DFT results

formula & space group & system & expt. & theory & remark & surface energy [J/m2] \\
\hline
keutschite (AgAsCu₂S₄) & - & (102) surface plane & - & r2SCAN meta-GGA & - & 0.38 \\
LiBrF4 & P4/nmm & (001) surface & - & r2SCAN meta-GGA & - & 0.01 \\
(001)-oriented Cu₃O₈TaTi₂ surface & P2/m & - & - & r2SCAN meta-GGA & - & 0.67 \\
(100)-oriented Mn₅O₁₂Si surface & Cmmm & - & - & r2SCAN+U & - & 1.31 \\
(001)-oriented AsCd₃Cr₈InS₁₂Se₃ surface & P1 & - & - & r2SCAN meta-GGA & - & 0.74 \\
Mg3ZnO4 & P-6m2 & (11-20) surface & - & r2SCAN meta-GGA & - & 1.30 \\
Be15Al4O21 & P31m & (11-22) surface & - & r2SCAN meta-GGA & may be polar & 1.94 \\
(110)-oriented ordered Hf₀.₁₂₅Ti₀.₈₇₅ surface & Im3̄m & - & - & r2SCAN meta-GGA & perhaps lowered by a distortion & 1.82 \\
(001)-oriented BaSb₂Te₄ surface & Pnma & - & - & r2SCAN meta-GGA & - & 0.22 \\
brookite TiO2 & Pbca & (121) surface & TiO2 (brookite, Pbca): mean surface energy 1 J/m² (calorimetry) & r2SCAN meta-GGA & - & 0.98 \\
(102)-oriented CoMnN₂ surface & I4̄2d & - & - & r2SCAN meta-GGA & - & 1.57 \\
(105)-oriented Fe₂MgTi₄ surface & I4/mmm & - & - & r2SCAN meta-GGA & - & 1.85 \\
Co3NiAlSi3 & P1 & (-121) surface, no spin & - & r2SCAN meta-GGA & - & 2.28 \\
(100)-oriented GaGe₂Ru₃ surface & P4/mmm & - & - & r2SCAN meta-GGA & - & 1.86 \\
(112)-oriented tetragonal Mo₅Si₃ surface & I4/mcm & - & - & r2SCAN meta-GGA & - & 2.55 \\
Ti6Fe24AlSi17 & Immm & (121) surface, no spin & - & r2SCAN meta-GGA & - & 3.02 \\
(102)-oriented As₂BeMn₂ surface & P4₂/nmc & - & - & r2SCAN meta-GGA & - & 0.62 \\
(011)-oriented AgSbTe surface & P2/c & - & - & r2SCAN+rVV10 & - & 0.36 \\
(111)-oriented AsNaSr surface & P4/nmm & - & - & r2SCAN meta-GGA & - & 0.57 \\
(100)-oriented Nb₂Te₄V surface & P2₁/m & - & - & r2SCAN+rVV10 & - & 0.68 \\
NbMoMnB2 & P4/mbm & (100) surface & - & r2SCAN meta-GGA & - & 3.04 \\
(202̄1)-oriented Cu₄MgY surface & P6₃mc & - & - & r2SCAN meta-GGA & - & 1.45 \\
(101)-oriented BaSe₃ surface & P4̄2₁m & - & - & r2SCAN meta-GGA & - & 0.35 \\
(011̄8)-oriented CuPt-ordered GaSb₀.₅As₀.₅ surface & - & - & - & r2SCAN+rVV10 & - & 0.72 \\